Task: estimate the PBEsol+D3(BJ) result for tetragonal BiOBr (P4/nmm) (-4.5% equibiaxial strain in (001), other strain components zero).
Answer: mean electron mass 0.37 m_e

Task: estimate the optB88-vdW result for the strontium scandium oxide Sr3Sc2O6 (I4/mmm) (+2.25% [100]/[001] shear strain).
Answer: mean electron mass 1.36 m_e

Task: estimate the DFT-PBEsol result for Li2Se (Pn-3m).
Answer: mean electron mass 0.36 m_e

Task: estimate the vdW-DF-C09 result for LaBiH2I4 (C2/m).
Answer: mean electron mass 0.52 m_e

Q: What does optB86b-vdW give for C10H12As2 (P-1) (remark: doubtful)?
A: The mean electron mass is 3.24 m_e.

Q: What does GAM give for N2O (Pnma) (at 2 GPa)?
A: The mean electron mass is 1.74 m_e.

Q: What does DFT-PBEsol give for the gold indium sulfide AuInS2 (Pna21)?
A: The mean electron mass is 0.38 m_e.

Q: What does mTASK give for WMoO6 (R3m) (-1.5% biaxial strain in the (0001) plane, other dimensions held)?
A: The mean electron mass is 0.75 m_e.

Q: What does LMBJ give for ordered Al0.5In0.5SiO3 (P312)?
A: The mean electron mass is 0.56 m_e.

Task: estimate the MS2 result for Mg2SiO4 (P-3m1) ((0001) plane strained biaxially by -1.6%).
Answer: mean electron mass 0.41 m_e

Task: estimate the DFT (LDA) result for Hf2Sn3S4Se6 (P3m1) ((0001) plane strained biaxially by +0.75%).
Answer: mean electron mass 0.52 m_e

Q: What does rev-vdW-DF2 give for NbOBrI2 (C2/m)?
A: The mean electron mass is 2.26 m_e.

Task: estimate the DFT-PBEsol result for ZnSiN2 (R3m).
Answer: mean electron mass 0.22 m_e

Q: What does DFT-PBEsol give for ordered K0.5Rb0.5CdIrCl6 (C2) (remark: doubtful)?
A: The mean electron mass is 4.20 m_e.

Task: estimate the vdW-DF-cx result for ordered Zn0.8Hg0.2Se0.2Te0.8 (P1) (+2.4% equibiaxial strain in (001), other strain components zero).
Answer: mean electron mass 0.06 m_e

Q: What does rVV10 give for C12H12CrO6 (R3) (at 1.5 GPa) (remark: doubtful: two programs disagree under rVV10)?
A: The mean electron mass is 3.60 m_e.